Relaxed structures from a DFT study of N on O's site near the interface of Al2O3 on GaN(0001)

They can include metastable forms and reference structures, such as a clean host or a free molecule. Learned potentials proposed many of the starting structures, and made any amorphous part.

A periodic cell (Al52Ga75H4N76O78, charge +2, net moment 1 μB), relaxed in r2SCAN:
285
Lattice="11.4785 0 0 -0.4415 11.47 0 -0.3313 -0.3754 23.6772" pbc="T T T"
N 8.726 2.462 0.122
N 2.514 4.022 0.066
N 10.932 4.802 0.106
N 7.841 5.503 0.052
N 6.942 8.558 0.148
N 0.783 10.1 0.05
N 6.522 0.175 0.233
N 0.322 1.698 0.192
N 4.726 6.278 0.174
N 3.877 9.366 0.172
N 1.661 7.073 0.254
N 10.023 7.843 0.311
N 9.138 10.899 0.298
Ga 5.143 1.491 0.672
Ga 2.145 2.214 0.69
Ga 7.34 3.743 0.685
Ga 4.293 4.476 0.746
Ga 2.531 10.635 0.746
Ga 10.464 3.025 0.758
Ga 1.204 5.248 0.785
Ga 9.561 6.009 0.803
Ga 6.533 6.755 0.773
Ga 3.456 7.579 0.82
Ga 0.324 8.366 0.838
Ga 5.642 9.83 0.813
Ga 10.953 11.35 0.803
Ga 8.281 0.738 0.855
Ga 8.66 9.093 0.891
N 5.173 1.436 2.667
N 2.1 2.202 2.669
N 10.492 2.974 2.717
N 7.386 3.727 2.686
N 4.294 4.488 2.715
N 1.214 5.261 2.738
N 6.517 6.782 2.736
N 2.53 10.616 2.711
N 10.943 11.372 2.746
N 8.275 0.688 2.784
N 9.6 6.011 2.759
N 3.423 7.558 2.76
N 0.34 8.326 2.776
N 8.707 9.086 2.815
N 5.633 9.846 2.756
Ga 3.418 0.93 3.336
Ga 5.628 3.209 3.33
Ga 6.495 0.173 3.363
Ga 0.343 1.697 3.355
Ga 8.722 2.481 3.368
Ga 2.536 3.973 3.357
Ga 10.933 4.745 3.388
Ga 7.831 5.495 3.367
Ga 4.752 6.266 3.362
Ga 1.66 7.036 3.396
Ga 10.045 7.796 3.396
Ga 6.942 8.559 3.408
Ga 3.858 9.349 3.374
Ga 0.785 10.105 3.403
Ga 9.169 10.876 3.397
N 6.509 0.156 5.313
N 3.409 0.918 5.296
N 0.335 1.681 5.315
N 8.737 2.456 5.324
N 5.632 3.208 5.293
N 2.529 3.973 5.32
N 10.935 4.737 5.345
N 7.84 5.504 5.323
N 4.751 6.274 5.32
N 1.655 7.027 5.348
N 3.858 9.337 5.326
N 0.774 10.087 5.346
N 9.176 10.858 5.345
N 10.05 7.789 5.351
N 6.955 8.564 5.353
Ga 8.281 0.665 5.947
Ga 5.173 1.425 5.931
Ga 7.397 3.721 5.945
Ga 4.302 4.485 5.932
Ga 2.091 2.189 5.965
Ga 10.501 2.955 5.986
Ga 1.214 5.248 5.997
Ga 9.602 6.005 5.981
Ga 6.518 6.777 5.969
Ga 3.421 7.55 5.96
Ga 0.332 8.305 5.993
Ga 8.729 9.072 5.983
Ga 5.624 9.845 5.963
Ga 2.533 10.61 5.972
Ga 10.938 11.372 5.984
N -0.082 -0.12 7.936
N 8.296 0.64 7.891
N 5.17 1.405 7.872
N 2.089 2.178 7.923
N 7.411 3.706 7.891
N 4.309 4.482 7.882
N 9.605 5.986 7.937
N 6.533 6.777 7.923
N 3.423 7.545 7.911
N 0.336 8.284 7.948
N 8.745 9.057 7.939
N 5.628 9.835 7.912
N 2.526 10.594 7.919
N 10.519 2.94 7.951
N 1.215 5.242 7.972
Ga 6.521 0.16 8.522
Ga 8.735 2.417 8.529
Ga 5.636 3.183 8.475
Ga 2.56 3.95 8.545
Ga 4.756 6.27 8.512
Ga 6.966 8.576 8.549
Ga 3.413 0.902 8.557
Ga 0.346 1.641 8.616
Ga 10.917 4.729 8.617
Ga 7.842 5.481 8.566
Ga 1.676 7.036 8.589
Ga 10.056 7.757 8.594
Ga 3.857 9.332 8.551
Ga 0.779 10.059 8.606
Ga 9.19 10.851 8.567
N 5.636 3.165 10.394
N 6.518 0.187 10.452
N 3.387 0.898 10.504
N 8.738 2.406 10.458
N 2.594 3.942 10.511
N 7.812 5.466 10.534
N 4.764 6.279 10.456
N 10.052 7.72 10.548
N 6.967 8.607 10.514
N 3.848 9.347 10.495
N 9.215 10.85 10.505
N 0.343 1.604 10.605
N 10.913 4.729 10.62
N 1.706 7.029 10.574
N 0.783 9.999 10.565
Ga 4.39 4.468 11.012
Ga 5.166 1.42 11.083
Ga 10.464 2.887 11.112
Ga 7.377 3.644 11.062
Ga 1.275 5.226 11.068
Ga 6.523 6.807 11.063
Ga 3.485 7.575 11.142
Ga 8.768 9.088 11.091
Ga 5.616 9.908 11.079
Ga 8.283 0.628 11.177
Ga 2.11 2.175 11.187
Ga 0.324 8.226 11.233
Ga 2.517 10.592 11.189
Ga 9.522 5.99 11.3
Ga -0.525 11.254 11.282
H 8.329 0.511 12.706
O 5.03 4.575 12.796
O 4.911 1.567 12.921
O 7.312 3.168 12.852
O 1.348 5.147 12.93
O 8.979 8.962 12.926
O 5.291 10.13 12.888
O 1.785 2.467 13.032
O 10.383 2.948 13.033
O 6.45 7.117 12.954
O 3.938 7.527 12.966
O 2.505 10.877 13.039
O 8.961 6.129 13.142
O 0.171 7.891 13.142
O -0.302 10.737 13.093
Al 4.9 6.135 13.571
Al 5.59 3.062 13.741
Al 0.475 3.655 13.666
Al 8.097 7.647 13.699
Al 4.558 -0.196 13.87
Al 8.736 2.891 13.871
Al 5.15 8.67 13.906
Al 0.669 6.418 13.968
Al 10.52 9.227 14.046
Al 1.129 11.147 14.266
O 11.037 5.075 14.516
Al 2.684 2.393 14.575
O 8.666 1.346 14.765
O 6.95 8.696 14.85
O 4.098 3.349 14.872
Al 9.373 5.72 14.942
O 9.622 7.665 15.05
O 4.154 9.631 15.013
O 5.579 0.544 15.109
O 3.069 0.736 15.142
O 0.478 0.857 15.181
O 8.866 4.042 15.155
O 5.222 7.1 15.173
O 0.72 9.662 15.201
O 9.488 10.314 15.222
Al 10.194 0.578 15.34
O 6.615 3.003 15.26
O 1.239 3.307 15.347
N 4.229 5.914 15.283
Al 7.066 1.23 15.67
O 1.256 6.292 15.667
O 7.61 6.045 15.835
Al 7.998 9.735 15.915
Al 7.426 4.263 16.305
Al 0.183 4.899 16.268
Al 6.641 7.479 16.298
Al 2.836 6.514 16.358
Al 4.539 0.963 16.54
Al 4.345 4.152 16.515
O 7.277 11.142 16.604
Al 0.622 2.029 16.689
O 10.188 5.85 16.737
Al 4.07 9.29 16.704
O 10.333 1.561 16.805
O 2.616 8.215 16.837
Al 1.045 9.183 16.839
Al 9.662 7.538 16.98
O 8.059 8.384 17.081
O 3.829 2.503 17.226
O 6.188 1.515 17.292
O 5.908 4.567 17.363
O 5.34 8.167 17.409
O 10.877 8.776 17.404
O 0.157 3.655 17.539
O 3.065 5.173 17.486
O 3.975 10.862 17.518
O 8.569 3.921 17.745
Al 9.536 2.496 18.037
Al 7.147 0.393 18.133
O 1.573 1.41 18.069
O 1.546 9.891 18.448
O 8.508 1.224 18.777
Al 9.038 5.314 18.807
Al 3.336 2.384 18.922
O 9.623 7.071 18.875
Al 10.339 9.426 19.002
Al 5.034 7.716 19.118
Al 1.576 0.033 19.194
Al 5.839 4.649 19.173
O -0.607 11.111 19.203
Al 2.862 5.344 19.347
O 1.552 6.66 19.32
O 8.726 10.129 19.341
O 5.926 10.794 19.288
Al 0.323 3.505 19.409
O 4.599 6.037 19.39
O 3.699 8.849 19.436
Al 4.099 10.703 19.408
O 10.587 2.225 19.465
O 2.143 3.658 19.459
O 3.392 0.663 19.62
O 10.653 4.92 19.573
Al 1.879 8.462 19.618
Al 9.884 0.547 19.691
O 4.812 3.274 19.688
O 7.482 5.171 19.738
Al -0.279 6.677 19.806
O 6.503 8.095 19.937
Al 7.153 9.676 19.858
O 0.027 8.518 20.02
O 1.558 -0.266 21.121
O 0.51 3.612 21.34
O 2.977 5.219 21.292
O 3.944 10.638 21.335
O 9.336 0.647 21.415
O 6.711 2.072 21.365
O 1.978 8.645 21.439
O 3.416 2.312 21.604
Al 5.226 2.946 21.561
O 8.925 3.861 21.592
O 5.755 4.785 21.567
O 10.763 6.367 21.561
O 7.264 9.755 21.628
Al 3.145 0.494 21.684
Al 7.557 5.129 21.672
O 8.008 6.921 21.73
O 4.804 7.661 21.719
Al 2.224 3.667 21.826
O 10.034 9.287 21.781
Al 0.446 9.617 21.784
Al 8.327 2.141 21.912
Al 10.58 4.541 21.876
Al 6.618 8.076 21.886
Al 4.435 5.916 21.987
Al 3.615 9.007 21.988
Al 9.606 7.552 22.167
Al 8.766 10.496 22.156
H -0.031 1.305 22.847
H 6.227 -0.219 22.888
H 1.327 6.725 22.911
N 3.074 0.518 23.658
N 5.253 2.871 23.673

A periodic cell (Al52Ga75H4N76O78, charge -1), relaxed in r2SCAN:
285
Lattice="11.4785 0 0 -0.4415 11.47 0 -0.3313 -0.3754 23.6772" pbc="T T T"
N 7.861 5.499 0.046
N 0.792 10.086 0.034
N 8.737 2.456 0.108
N 2.526 3.998 0.083
N 10.947 4.791 0.113
N 6.539 0.171 0.233
N 0.335 1.688 0.187
N 4.751 6.263 0.175
N 1.685 7.06 0.247
N 6.965 8.552 0.153
N 3.907 9.362 0.194
N 10.044 7.833 0.283
N 9.154 10.885 0.284
Ga 5.159 1.483 0.676
Ga 2.159 2.19 0.699
Ga 7.353 3.739 0.673
Ga 4.311 4.466 0.749
Ga 2.544 10.623 0.74
Ga 8.3 0.732 0.846
Ga 10.473 3.014 0.756
Ga 1.22 5.238 0.788
Ga 9.575 6.005 0.797
Ga 6.556 6.748 0.774
Ga 3.482 7.569 0.813
Ga 0.341 8.355 0.824
Ga 5.671 9.826 0.826
Ga 10.966 11.338 0.79
Ga 8.685 9.08 0.881
N 5.182 1.444 2.668
N 2.109 2.202 2.671
N 10.497 2.975 2.712
N 7.392 3.731 2.676
N 4.304 4.492 2.714
N 1.223 5.264 2.735
N 9.607 6.018 2.749
N 6.527 6.79 2.734
N 2.537 10.625 2.706
N 10.95 11.379 2.733
N 8.284 0.695 2.775
N 3.433 7.564 2.752
N 0.35 8.334 2.761
N 8.719 9.094 2.804
N 5.646 9.858 2.763
Ga 3.428 0.939 3.342
Ga 5.637 3.218 3.335
Ga 6.504 0.189 3.369
Ga 0.349 1.702 3.353
Ga 8.723 2.489 3.367
Ga 2.546 3.978 3.354
Ga 10.936 4.751 3.377
Ga 7.835 5.5 3.36
Ga 4.759 6.274 3.356
Ga 1.668 7.045 3.385
Ga 10.053 7.805 3.381
Ga 6.952 8.57 3.404
Ga 3.864 9.359 3.366
Ga 0.791 10.118 3.394
Ga 9.176 10.888 3.392
N 6.51 0.186 5.318
N 3.417 0.942 5.302
N 0.342 1.701 5.309
N 8.731 2.475 5.324
N 5.637 3.228 5.297
N 2.537 3.985 5.311
N 10.931 4.75 5.329
N 7.838 5.517 5.312
N 4.753 6.292 5.309
N 1.655 7.045 5.332
N 10.049 7.81 5.327
N 6.957 8.589 5.346
N 3.858 9.36 5.316
N 0.777 10.117 5.335
N 9.178 10.887 5.338
Ga 4.308 4.503 5.931
Ga 3.427 7.569 5.944
Ga 11.383 -0.073 5.988
Ga 8.283 0.687 5.962
Ga 5.178 1.454 5.954
Ga 2.096 2.207 5.976
Ga 10.5 2.964 5.978
Ga 7.399 3.74 5.962
Ga 1.215 5.256 5.971
Ga 9.6 6.026 5.959
Ga 6.522 6.796 5.955
Ga 0.33 8.33 5.964
Ga 8.737 9.098 5.967
Ga 5.624 9.872 5.955
Ga 2.539 10.635 5.972
N -0.086 -0.075 7.94
N 8.285 0.676 7.911
N 5.164 1.46 7.899
N 2.087 2.212 7.935
N 10.507 2.95 7.933
N 7.404 3.742 7.913
N 4.307 4.519 7.876
N 1.2 5.252 7.929
N 9.59 6.025 7.905
N 6.53 6.819 7.9
N 3.417 7.575 7.889
N 0.321 8.333 7.905
N 8.752 9.102 7.912
N 5.616 9.884 7.899
N 2.527 10.639 7.919
Ga 6.504 0.204 8.546
Ga 5.623 3.242 8.526
Ga 4.759 6.305 8.503
Ga 1.642 7.059 8.512
Ga 6.968 8.627 8.51
Ga 3.849 9.365 8.538
Ga 3.409 0.947 8.593
Ga 0.343 1.684 8.646
Ga 8.732 2.455 8.558
Ga 2.563 3.991 8.553
Ga 10.886 4.748 8.566
Ga 7.831 5.533 8.572
Ga 10.049 7.794 8.569
Ga 0.775 10.1 8.592
Ga 9.188 10.889 8.577
N 4.773 6.337 10.438
N 1.627 7.043 10.445
N 6.982 8.687 10.436
N 6.483 0.241 10.481
N 3.383 0.951 10.546
N 8.739 2.455 10.493
N 5.615 3.262 10.454
N 2.594 4.008 10.51
N 10.845 4.743 10.521
N 7.797 5.544 10.535
N 10.044 7.762 10.516
N 3.832 9.363 10.486
N 0.783 10.054 10.543
N 9.215 10.898 10.521
N 0.348 1.66 10.643
Ga 1.183 5.239 10.973
Ga 3.402 7.559 11.018
Ga 7.385 3.721 11.074
Ga 4.37 4.575 11.126
Ga 6.507 6.899 11.079
Ga 8.768 9.122 11.091
Ga 5.613 9.925 11.06
Ga 8.27 0.671 11.181
Ga 5.153 1.506 11.153
Ga 10.477 2.949 11.188
Ga 0.317 8.273 11.188
Ga 2.517 10.625 11.192
Ga -0.074 -0.173 11.303
Ga 2.115 2.258 11.251
Ga 9.538 6.026 11.277
H 8.285 0.564 12.711
O 1.009 5.24 12.785
O 3.257 7.209 12.824
O 6.559 7.511 12.824
O 7.328 3.313 12.879
O 9.108 8.955 12.913
O 5.279 10.051 12.871
O 4.895 1.755 12.969
O 4.84 4.742 12.962
O 1.877 2.632 13.075
O 10.427 3.081 13.095
O 9.009 6.138 13.119
O 0.356 8.005 13.079
O -0.264 10.765 13.103
O 2.521 10.855 13.055
Al 1.566 6.753 13.583
Al 8.166 7.679 13.677
Al 5.621 3.216 13.772
Al 8.767 2.908 13.884
Al 0.536 3.873 13.899
Al 5.432 8.578 13.924
Al 4.119 11.088 13.93
Al 4.044 6.024 14.008
Al 10.621 9.19 14.048
Al 1.144 11.125 14.299
Al 2.787 2.421 14.594
O 8.71 1.329 14.743
O -0.338 5.098 14.93
Al 9.423 5.714 14.88
N 2.483 5.964 14.915
O 5.156 7.036 14.924
O 7.034 8.716 14.873
O 4.174 3.472 15.021
O 4.205 9.501 14.952
O 5.622 0.438 15.076
O 3.135 0.716 15.144
O 9.665 7.613 15.092
O 0.482 0.755 15.231
O 6.672 2.944 15.25
O 8.902 4.039 15.169
O 0.747 9.615 15.231
O 9.499 10.244 15.215
Al 10.198 0.502 15.361
O 1.363 3.12 15.448
Al 7.089 1.185 15.63
O 7.499 5.973 15.659
Al 8.04 9.678 15.992
Al 6.527 7.365 16.125
Al 7.452 4.24 16.279
Al 4.561 0.835 16.521
Al 2.325 6.405 16.601
Al 4.016 9.134 16.633
O 7.337 11.129 16.61
Al 0.621 1.967 16.676
Al 4.296 3.949 16.739
Al -0.172 5.039 16.671
O 10.333 1.411 16.862
O 2.545 8.18 16.904
Al 0.979 9.119 16.908
O 9.693 5.813 16.992
Al 9.641 7.59 17.017
O 7.993 8.285 17.095
O 0.693 6.414 17.22
O 6.171 1.444 17.253
O 3.808 2.333 17.298
O 5.309 8.045 17.329
O 5.893 4.523 17.352
O 10.767 8.909 17.432
O 3.976 10.734 17.463
O -0.071 3.521 17.575
O 3.22 5.16 17.552
O 8.488 3.802 17.782
Al 9.596 2.472 18.042
Al 7.176 0.383 18.12
O 1.515 1.389 18.155
O 1.567 9.866 18.495
Al 9.048 5.35 18.701
O 8.509 1.211 18.803
Al 3.275 2.3 18.976
O 9.706 7.236 19.025
Al 5.071 7.67 19.053
Al 10.261 9.273 19.126
Al 1.526 -0.03 19.234
Al 5.884 4.632 19.172
O 5.91 10.795 19.262
O -0.632 10.997 19.332
Al 0.298 3.456 19.433
O 2.12 3.64 19.43
Al 2.948 5.29 19.419
O 3.759 8.809 19.447
O 8.676 10.119 19.361
Al 4.094 10.645 19.352
O 10.577 2.171 19.547
O 10.671 4.936 19.52
O 4.673 6.014 19.475
O 3.403 0.593 19.623
O 1.724 6.627 19.579
Al 9.869 0.492 19.695
O 4.796 3.278 19.679
O 7.519 5.204 19.707
Al 1.958 8.434 19.661
Al -0.162 6.651 19.782
O 6.496 8.089 19.934
Al 7.109 9.681 19.868
O 0.13 8.497 20.076
O 1.579 -0.272 21.156
O 3.068 5.104 21.337
O 3.995 10.62 21.341
O 9.318 0.619 21.429
O 6.72 2.065 21.353
O 0.524 3.607 21.352
O 2.045 8.669 21.485
O 3.417 2.271 21.575
Al 5.235 2.937 21.553
O 8.947 3.852 21.587
O 5.813 4.755 21.567
Al 7.596 5.125 21.646
O 10.805 6.331 21.56
O 7.24 9.748 21.64
Al 3.178 0.449 21.678
O 8.023 6.913 21.727
O 10.027 9.259 21.734
O 4.837 7.64 21.763
Al 0.477 9.589 21.757
Al 8.34 2.125 21.893
Al 2.234 3.621 21.863
Al 10.596 4.534 21.892
Al 6.632 8.061 21.888
Al 4.492 5.89 21.985
Al 3.673 9.003 22.013
Al 9.637 7.52 22.128
Al 8.762 10.468 22.143
H -0.014 1.295 22.842
H 6.237 -0.231 22.889
H 1.347 6.711 22.903
N 3.094 0.505 23.659
N 5.261 2.861 23.661

A periodic cell (Al52Ga75H4N76O78, charge -1), relaxed in r2SCAN:
285
Lattice="11.4785 0 0 -0.4415 11.47 0 -0.3313 -0.3754 23.6772" pbc="T T T"
N 7.859 5.504 0.049
N 0.792 10.091 0.032
N 8.738 2.458 0.11
N 2.53 4.004 0.093
N 10.947 4.798 0.085
N 6.539 0.176 0.234
N 0.335 1.691 0.187
N 4.749 6.268 0.166
N 1.685 7.068 0.248
N 6.963 8.555 0.153
N 3.906 9.369 0.19
N 10.042 7.839 0.294
N 9.15 10.884 0.295
Ga 5.158 1.488 0.673
Ga 2.159 2.195 0.699
Ga 10.475 3.027 0.743
Ga 7.356 3.743 0.667
Ga 2.542 10.629 0.737
Ga 8.301 0.738 0.849
Ga 4.314 4.474 0.751
Ga 1.212 5.245 0.777
Ga 9.58 6.005 0.788
Ga 6.554 6.751 0.769
Ga 3.483 7.574 0.809
Ga 0.341 8.361 0.825
Ga 5.67 9.831 0.822
Ga 10.965 11.341 0.789
Ga 8.682 9.08 0.888
N 5.183 1.451 2.668
N 2.111 2.21 2.674
N 10.502 2.985 2.708
N 7.395 3.738 2.676
N 4.307 4.501 2.718
N 1.224 5.274 2.731
N 9.613 6.025 2.748
N 6.528 6.798 2.734
N 2.539 10.633 2.708
N 10.953 11.385 2.736
N 8.286 0.702 2.779
N 3.436 7.573 2.752
N 0.354 8.342 2.764
N 8.721 9.1 2.812
N 5.648 9.866 2.763
Ga 3.43 0.946 3.342
Ga 0.351 1.71 3.35
Ga 5.639 3.226 3.331
Ga 6.506 0.197 3.366
Ga 8.728 2.497 3.362
Ga 2.545 3.989 3.351
Ga 10.942 4.76 3.377
Ga 7.84 5.509 3.351
Ga 4.76 6.284 3.355
Ga 1.671 7.053 3.384
Ga 10.059 7.812 3.382
Ga 6.954 8.579 3.403
Ga 3.866 9.368 3.366
Ga 0.794 10.124 3.398
Ga 9.179 10.895 3.393
N 6.514 0.199 5.319
N 3.421 0.952 5.306
N 0.346 1.708 5.312
N 8.738 2.484 5.323
N 5.64 3.238 5.296
N 2.537 3.998 5.315
N 10.942 4.762 5.334
N 7.846 5.53 5.306
N 4.756 6.305 5.31
N 1.662 7.056 5.336
N 10.062 7.823 5.333
N 6.964 8.604 5.347
N 3.863 9.373 5.321
N 0.782 10.122 5.345
N 9.183 10.898 5.344
Ga 7.404 3.752 5.949
Ga 4.312 4.515 5.924
Ga 6.529 6.809 5.945
Ga 3.429 7.582 5.948
Ga 11.389 -0.067 5.991
Ga 8.286 0.696 5.961
Ga 5.183 1.464 5.953
Ga 2.1 2.219 5.973
Ga 10.507 2.976 5.972
Ga 1.223 5.275 5.984
Ga 9.608 6.039 5.954
Ga 0.343 8.336 5.983
Ga 8.746 9.107 5.969
Ga 5.631 9.886 5.956
Ga 2.542 10.646 5.975
N -0.077 -0.07 7.949
N 8.286 0.687 7.916
N 5.168 1.473 7.906
N 2.091 2.225 7.938
N 10.514 2.967 7.93
N 7.41 3.758 7.9
N 4.311 4.532 7.869
N 9.603 6.044 7.899
N 6.54 6.835 7.887
N 3.425 7.596 7.896
N 0.346 8.335 7.936
N 8.766 9.113 7.918
N 5.628 9.904 7.902
N 2.53 10.654 7.927
N 1.216 5.28 7.955
Ga 8.735 2.471 8.539
Ga 5.631 3.261 8.51
Ga 4.769 6.322 8.488
Ga 6.978 8.639 8.508
Ga 3.862 9.385 8.54
Ga 6.505 0.221 8.559
Ga 3.412 0.958 8.589
Ga 0.344 1.695 8.633
Ga 2.571 4.004 8.55
Ga 10.895 4.768 8.564
Ga 7.844 5.551 8.551
Ga 1.676 7.079 8.576
Ga 10.064 7.806 8.582
Ga 0.785 10.105 8.615
Ga 9.192 10.9 8.58
N 5.627 3.285 10.444
N 4.788 6.348 10.403
N 6.991 8.698 10.432
N 6.471 0.274 10.515
N 8.735 2.472 10.473
N 2.604 4.01 10.514
N 10.856 4.768 10.516
N 7.817 5.558 10.505
N 10.067 7.777 10.528
N 3.853 9.408 10.476
N 9.217 10.917 10.526
N 3.38 0.97 10.558
N 0.339 1.673 10.636
N 1.699 7.061 10.553
N 0.798 10.053 10.577
Ga 7.402 3.751 11.039
Ga 1.203 5.248 10.988
Ga 5.133 1.554 11.138
Ga 4.381 4.604 11.105
Ga 6.52 6.896 11.068
Ga 3.494 7.613 11.093
Ga 8.775 9.133 11.091
Ga 5.633 9.934 11.072
Ga 8.277 0.695 11.18
Ga 2.091 2.269 11.22
Ga 10.464 2.97 11.154
Ga 2.537 10.636 11.206
Ga -0.07 -0.166 11.31
Ga 9.537 6.044 11.285
Ga 0.335 8.266 11.256
H 8.278 0.633 12.71
O 0.98 5.035 12.775
O 6.66 7.435 12.806
O 4.741 2.078 12.943
O 7.344 3.4 12.864
O 4.808 4.84 12.935
O 3.958 7.554 12.857
O 9.109 9.015 12.912
O 5.377 9.983 12.892
O 1.883 2.499 13.126
O 10.394 3.011 13.069
O 9.023 6.152 13.12
O 0.224 7.925 13.137
O -0.218 10.781 13.106
O 2.602 10.886 13.083
Al 8.2 7.711 13.669
Al 5.697 3.438 13.766
Al 0.499 3.646 13.826
Al 5.367 8.347 13.808
Al 8.744 2.909 13.91
Al 0.874 6.417 13.915
Al 3.977 6.135 13.96
Al 4.19 10.782 13.968
Al 3.333 2.206 14.114
Al 10.609 9.24 14.058
Al 1.152 11.219 14.334
O 8.684 1.311 14.729
O -0.362 5.422 14.772
N 2.404 6.144 14.786
O 5.534 0.475 14.947
Al 9.349 5.754 14.927
O 7.014 8.634 14.86
O 4.209 3.498 14.998
O 5.187 6.872 14.999
O 4.257 9.357 14.997
O 9.613 7.658 15.103
O 0.436 0.848 15.196
O 3.079 0.765 15.165
O 6.744 2.962 15.198
O 9.037 4.008 15.208
O 9.493 10.249 15.225
O 0.761 9.703 15.251
Al 10.167 0.504 15.376
Al 7.046 1.14 15.562
O 0.839 3.394 15.554
O 7.545 5.912 15.663
Al 8.025 9.612 15.962
Al 6.534 7.309 16.122
Al 7.507 4.201 16.318
Al 4.497 0.829 16.489
Al -0.093 4.808 16.486
Al 2.318 6.38 16.54
O 7.274 11.071 16.54
Al 0.541 1.982 16.686
Al 4.321 3.934 16.718
Al 4.017 9.07 16.679
O 10.29 1.339 16.906
O 2.506 8.153 16.938
Al 1.002 9.177 16.91
O 9.743 5.758 16.968
Al 9.658 7.537 17.031
O 8.002 8.243 17.105
O 6.149 1.405 17.164
O 0.737 6.16 17.183
O 3.813 2.335 17.297
O 5.923 4.48 17.347
O 5.321 8.009 17.348
O 10.812 8.848 17.426
O 3.953 10.718 17.424
O 3.268 5.17 17.485
O -0.226 3.462 17.7
O 8.481 3.764 17.814
Al 7.159 0.356 18.059
O 1.486 1.391 18.131
Al 9.609 2.448 18.086
O 1.574 9.893 18.503
Al 9.085 5.316 18.688
O 8.479 1.17 18.791
Al 3.284 2.315 18.971
O 9.731 7.196 19.006
Al 5.074 7.652 19.065
Al 10.266 9.257 19.106
Al 1.504 -0.01 19.232
Al 5.895 4.622 19.164
O 5.894 10.783 19.223
Al 4.075 10.645 19.331
O -0.645 10.979 19.317
O 2.106 3.648 19.387
Al 2.93 5.292 19.371
O 3.756 8.804 19.422
O 8.672 10.083 19.351
Al 0.274 3.417 19.474
O 4.665 5.995 19.465
O 3.394 0.604 19.607
O 10.545 2.12 19.629
O 10.641 4.903 19.649
O 1.714 6.633 19.556
Al 1.952 8.437 19.647
Al 9.837 0.45 19.699
O 4.805 3.268 19.675
O 7.529 5.204 19.698
Al -0.157 6.636 19.798
O 6.494 8.084 19.943
Al 7.095 9.681 19.862
O 0.126 8.498 20.073
O 1.568 -0.261 21.15
O 3.058 5.103 21.319
O 3.984 10.622 21.323
O 9.286 0.592 21.433
O 6.713 2.055 21.361
O 0.54 3.579 21.368
Al 5.235 2.938 21.548
O 2.043 8.676 21.473
O 3.416 2.275 21.57
O 8.931 3.847 21.598
O 5.812 4.756 21.562
Al 7.597 5.126 21.634
O 10.833 6.363 21.586
O 7.224 9.75 21.637
Al 3.172 0.453 21.669
O 8.029 6.915 21.729
O 10.022 9.262 21.742
Al 0.47 9.592 21.747
Al 10.594 4.543 21.83
O 4.829 7.64 21.755
Al 8.337 2.118 21.89
Al 2.241 3.626 21.878
Al 6.631 8.058 21.884
Al 4.482 5.887 21.969
Al 3.669 9.007 22.008
Al 9.64 7.526 22.14
Al 8.747 10.456 22.156
H -0.01 1.3 22.842
H 6.242 -0.222 22.889
H 1.339 6.721 22.905
N 3.093 0.51 23.655
N 5.26 2.867 23.663
